In experiments on undoped Si (cubic, Fd-3m), the band gap is 1.12 eV (298 K). According to evGW0@r2SCAN, F substituting for Si in diamond cubic Si (Fd-3m) (1 in 32) has a calculated largest energy gap near the Fermi level of 0.387 eV and a calculated ε(lowest unoccupied) − ε(highest occupied) of 0.387 eV.
According to DFT-r2SCAN, a neutral vacant O site (5-fold site) in MnMg₆O₈ (Fm3̄m, cubic) (simulation box of 30 atoms) (remark: doubtful) has a calculated largest energy gap near the Fermi level of 1.049 eV.
According to PBE0, ScAl2CNO (R-3m) has a calculated largest energy gap near the Fermi level of 1.721 eV and a calculated ε(lowest unoccupied) − ε(highest occupied) of 1.721 eV.
According to DSH, a neutral vacant F site in MoNa₃O₃F₃ (R3, rhombohedral) (simulation box of 30 atoms) (remark: doubtful) has a calculated largest energy gap near the Fermi level of 4.158 eV.